At the DFT-LDA level, NaScSTe [R3m] (remark: doubtful) shows a lowest Γ-point phonon frequency excluding acoustic modes (imaginary reported as negative) of 122.1 cm⁻¹.